transition-state theory on r²SCAN+rVV10 gives the reaction SiH2Cl2(g) → SiHCl2* + H* (dissociative adsorption) at the two atoms of one dimer (bare Si and bare Si) on clean Ge(001)-2×1, with its top layer of Si (2.56 nm² cell) (remark: this method missed its lab check on barriers) a common logarithm of the barrier-crossing frequency per free site, in s⁻¹, from the gas at 1 Torr and 300 °C of 2.9, a common logarithm of the barrier-crossing frequency per free site, in s⁻¹, from the gas at 1 Torr and 400 °C of 2.6, a common logarithm of the barrier-crossing frequency per free site, in s⁻¹, from the gas at 1 Torr and 500 °C of 2.5, a log10(k/s⁻¹) from the adsorbed state at 300 °C of 10.7, a log10(k/s⁻¹) from the adsorbed state at 400 °C of 10.9 and a log10(k/s⁻¹) from the adsorbed state at 500 °C of 11.1.

transition-state theory on ωB97M-V//r²SCAN+rVV10 with a CCSD(T) cluster correction gives the reaction O-SiH3* + H2O → O-SiH2(OH)* + H2 (co-reactant's ligand exchange; following O-H* + SiH3(NiPr2) → O-SiH3* + HNiPr2; the grafted Si is bonded to one O of the surface) on amorphous SiO₂ surface with an OH density of 4.1 nm⁻² (surface supercell of 1.45 nm²) (remark: r2SCAN+rVV10 missed its lab check on barriers; one patch of a glass that a learned potential made) a common logarithm of the barrier-crossing frequency per free site, in s⁻¹, from the gas at 1 Torr and 100 °C of -11.0, a common logarithm of the barrier-crossing frequency per free site, in s⁻¹, from the gas at 1 Torr and 200 °C of -8.8, a common logarithm of the barrier-crossing frequency per free site, in s⁻¹, from the gas at 1 Torr and 300 °C of -7.3, a common logarithm of the barrier-crossing frequency per free site, in s⁻¹, from the gas at 1 Torr and 400 °C of -6.3, a log10(k/s⁻¹) from the adsorbed state at 100 °C of -8.0 and a log10(k/s⁻¹) from the adsorbed state at 200 °C of -4.2.

transition-state theory on r²SCAN+rVV10 gives the reaction SiH2I2(g) → SiH2I* + I* (dissociative adsorption; the two halves go to neighbouring atoms of two dimers in one row) at whichever two nearby dimer atoms give the lowest path (bare Si and bare Si) on bare silicon (001) wafer surface, 2×1 reconstructed (surface supercell of 2.36 nm²) (remark: this method missed its lab check on barriers; a lower path may exist; a state with two lone dangling bonds may have a lower, spin-polarized form) a common logarithm of the barrier-crossing frequency per free site, in s⁻¹, from the gas at 1 Torr and 400 °C of 4.3, a common logarithm of the barrier-crossing frequency per free site, in s⁻¹, from the gas at 1 Torr and 600 °C of 3.5, a common logarithm of the barrier-crossing frequency per free site, in s⁻¹, from the gas at 1 Torr and 800 °C of 3.0, a common logarithm of the barrier-crossing frequency per free site, in s⁻¹, from the gas at 1 Torr and 1000 °C of 2.7, a log10(k/s⁻¹) from the adsorbed state at 400 °C of 11.1 and a log10(k/s⁻¹) from the adsorbed state at 600 °C of 11.4.

transition-state theory on RPBE//r²SCAN+rVV10 predicts that the reaction SiH2Cl2(g) + H* → SiH2Cl* + HCl(g) (exchange with a surface group; the two bonds swap partners) at a surface Ge atom on H-passivated Ge(110) (surface supercell of 1.36 nm²) (remark: not checked against measurements) has a common logarithm of the barrier-crossing frequency per free site, in s⁻¹, from the gas at 1 Torr and 300 °C of -20.2, a common logarithm of the barrier-crossing frequency per free site, in s⁻¹, from the gas at 1 Torr and 400 °C of -16.8 and a common logarithm of the barrier-crossing frequency per free site, in s⁻¹, from the gas at 1 Torr and 500 °C of -14.3.